First-principles data

Crystal & Space group & Case & Theory & Result \\
\hline
ordered In$_{0.5}$Al$_{0.5}$P$_{0.5}$As$_{0.5}$ & Pmm2, orthorhombic & -1.5% equibiaxial strain in (001), other strain components zero & PBEsol+D3(BJ) & CBM effective mass 0.30 m₀ \\
YScN2 & P3m1 & - & GW (G0W0@PBE) & calculated lowest direct bandgap 2.825 eV \\